Within ωB97M-V/SMD//B3LYP-D4, F⁻-induced scission of the Si-Cl bond of the halogen-etched Si model cluster SiH(SiH3)2-Cl in water (1 M etchant, 3 more waters treated explicitly, associative channel) (remark: this method missed its lab check; no saddle was found, so a constrained structure stands in for it) is found to have an electronic energy of the second transition state relative to the separated reactants (Si-Cl breaks) of -98.3 kJ/mol. the aqueous oxidation of the Si-H bond of Si-H at a corner of a ten-atom cage cut from silicon and capped with H, as on a (111) face (a cluster model of silicon) by H2O2 with NH3 (3 more explicit waters, c(etchant) = 1 mol/L, etchant preassembled, oxidation in multiple steps) was studied in ωB97M-V/SMD//B3LYP-D4 (remark: this method missed its lab check; probably too high, as this functional overestimates saddles with a long O-O bond), where its electronic energy of the second transition state relative to the separated reactants (H-O forms, Si-H breaks, O-O breaks and H transfer) equals 59.9 kJ/mol.